## YAlTe2 in Pm
DFT-r2SCAN results
remark: doubtful: this method may have relaxed the cell to another structure than the given one
lowest optical-branch frequency at the BZ center (negative for an imaginary mode): 74.59 1/cm

## PdCu2 in C2/m, at a pressure of 4 GPa
DFT-r2SCAN results
lowest optical-branch frequency at the BZ center (negative for an imaginary mode): 111.1 1/cm

## NaIn3P2Te2 in P-4m2, (001) biaxial strain, ε = -1%
HISS results
lowest optical-branch frequency at the BZ center (negative for an imaginary mode): 28.07 1/cm

## In4N2PSb in P3m1
DFT (LDA) results
lowest optical-branch frequency at the BZ center (negative for an imaginary mode): 24.86 1/cm

## CaBi2ZrO6 in R3, at a pressure of 1.5 GPa
DFT-r2SCAN results
lowest optical-branch frequency at the BZ center (negative for an imaginary mode): 75.26 1/cm
⟨ε∞⟩: 5.178
n∞ (orientational average): 2.276
birefringence (ne − no): -0.071

## PdPbF6 in R-3
PET-MAD-S 1.6+D3(BJ) (machine-learned potential) results
lowest optical-branch frequency at the BZ center (negative for an imaginary mode): 85.14 1/cm

## Cd3Se2Te in C222
DFT-PBEsol results
lowest optical-branch frequency at the BZ center (negative for an imaginary mode): 36.16 1/cm
average κL at room temperature: 4.211 W/(m·K)
average κL at room temperature (isotopically pure): 4.254 W/(m·K)

## Li2GaScO4 in P2/m
DFT-r2SCAN results
lowest optical-branch frequency at the BZ center (negative for an imaginary mode): 124.5 1/cm
⟨ε∞⟩: 3.717
n∞ (orientational average): 1.928

## NiSnF6 in R-3, at 10 GPa
DFT-HSE06 results
lowest optical-branch frequency at the BZ center (negative for an imaginary mode): 157.4 1/cm

## TaVIr2 in I-4m2
DFT-r2SCAN results
lowest optical-branch frequency at the BZ center (negative for an imaginary mode): 110.6 1/cm

## zircon-type YVO4, +3% shear deformation between [001] and [100]
HISS+SOC results
lowest optical-branch frequency at the BZ center (negative for an imaginary mode): 107.2 1/cm

## Ca2Pt3Sn in R-3m
DFT-PBEsol results
lowest optical-branch frequency at the BZ center (negative for an imaginary mode): 65.74 1/cm
e-ph resistivity at room temperature (I ∥ ab): 24.61 uOhm cm
c-axis ρe-ph at room temperature: 8.818 uOhm cm
electron-phonon interaction constant lambda: 0.329
electronic mean free path at room temperature: 8.809 nm

## NaIF2 in P63/mmc
PET-MAD-S 1.6 (machine-learned potential) results
lowest optical-branch frequency at the BZ center (negative for an imaginary mode): -51.82 1/cm

## Al2PAs in P3m1, fixed Ga2PAs cell
DFT-r2SCAN results
lowest optical-branch frequency at the BZ center (negative for an imaginary mode): 50.54 1/cm

## CuGeNS in P63mc
BEEF-vdW results
lowest optical-branch frequency at the BZ center (negative for an imaginary mode): -177.0 1/cm

## CdSnSeTe in R-3m, fixed PbSnSeTe cell
DFT-PBEsol results
lowest optical-branch frequency at the BZ center (negative for an imaginary mode): -45.75 1/cm

## KLi2P in Pmmn
DFT-PBEsol results
lowest optical-branch frequency at the BZ center (negative for an imaginary mode): 80.18 1/cm

## Pd3CuIn2 in P4/mmm
DFT-HSE06 results
lowest optical-branch frequency at the BZ center (negative for an imaginary mode): 72.98 1/cm

## TiCr5 in C2/m, (010) biaxial strain, ε = -0.8%
DFT-r2SCAN results
lowest optical-branch frequency at the BZ center (negative for an imaginary mode): 216.5 1/cm

## Na2AlGaTe4 in I-42m
WC results
lowest optical-branch frequency at the BZ center (negative for an imaginary mode): 65.13 1/cm

## orthorhombic BaSi2 in Pnma, +1.5% uniaxial strain along [001], other dimensions held
DFT-PBEsol results
lowest optical-branch frequency at the BZ center (negative for an imaginary mode): 53.71 1/cm

## K2TlCl3 in Immm, (100) biaxial strain, ε = +1%
DFT (LDA) results
lowest optical-branch frequency at the BZ center (negative for an imaginary mode): 48.34 1/cm

## In2AlPSb2 in Cm, at a pressure of 1 GPa
DFT-HSE06 results
lowest optical-branch frequency at the BZ center (negative for an imaginary mode): 52.10 1/cm

## Ti2TaMo2 in R-3m
MACE-MPA-0 (machine-learned potential) results
lowest optical-branch frequency at the BZ center (negative for an imaginary mode): 134.0 1/cm